Task: estimate the HSE06 result for Sn2In2Te5 in P3m1 (ordering with P3m1 symmetry, 36% of pairs unlike) (remark: doubtful: it includes the strain energy of another functional's geometry).
Answer: energy measured from that of the P-3m1 ordering with an unlike-pair fraction of 29% 0.532 meV atom⁻¹